Simulation summary

Crystal	Space group	Method	Result
ZrAgSn	P-62m, #189	r2SCAN	theoretical density 8.492 g/cm³; mean nearest-neighbor separation 2.841 angstrom; lattice parameter a 8.066 angstrom; unit cell dimension c 3.309 angstrom; mean distance d_avg of the 12 nearest atoms from the Sn site 3.100 angstrom
Li2AuTaSe2S2	Fmm2, #42	HSE06	theoretical density 5.419 g/cm³; mean nearest-neighbor separation 2.383 angstrom; lattice parameter a 8.080 angstrom; lattice parameter b 8.149 angstrom; unit cell dimension c 11.43 angstrom; mean distance d_avg of the 4 nearest atoms from the Au site 2.584 angstrom